First-principles data

1. rutile TiO2 with 1 Sc for Ti and 1 Sb for Ti in 8 formula units, lowest arrangement found, stress-free, space group C2/m: r2SCAN+rVV10 (remark: not checked against measurements) effective coordination number of Sb 6, largest antimony shift from the ideal position 0.00 angstrom, average Sc bond length 2.072 angstrom, shortest nearest-neighbour bond length at Sc sites 2.052 angstrom, effective coordination number of Sc 6, largest scandium shift from the ideal position 0.00 angstrom
2. antimony-doped o-Hf0.5Zr0.5O2 (Pbcn), dopant content 12.5% of cation sites, compensating oxygen-vacancy content 3.12% of oxygen sites, fully relaxed Hf14Zr14Sb4O62 supercell, one special quasi-random structure: r2SCAN+rVV10 effective coordination number of Sb 4.9, average bond length of Sb 2.164 angstrom, effective coordination number of Hf 5.7, average bond length of Hf 2.077 angstrom, effective coordination number of Zr 5.7, average bond length of Zr 2.092 angstrom
3. rutile TiO2 with 4 In for Ti and 4 Sb for Ti in 8 formula units, lowest arrangement found, stress-free, space group P-421m: r2SCAN+rVV10 (remark: not checked against measurements) effective coordination number of Sb 6, largest antimony shift from the ideal position 0.02 angstrom, largest oxygen shift from the ideal position 0.15 angstrom
4. polar orthorhombic (Pca21) HfO2 with Sb on 18.8% of the cation sites and compensating vacancies on 4.69% of the O sites, fully relaxed Hf26Sb6O61 supercell, one special quasi-random structure: r2SCAN+rVV10 effective coordination number of Sb 4.3, average bond length of Sb 2.122 angstrom, effective coordination number of Hf 6.4, average bond length of Hf 2.121 angstrom, effective coordination number of O 3.2, average bond length of O 2.122 angstrom